Crystal	Space group	Functional	Formation enthalpy [eV per atom]
tetragonal HfTlAlBi<sub>2</sub>	P-4m2, No. 115	PET-OMAD-S (machine-learned potential)	0.1